DFT results

Task: estimate the MS2 result for chromium hexacarbonyl (Pnma).
Answer: enthalpy of formation -0.72 eV atom⁻¹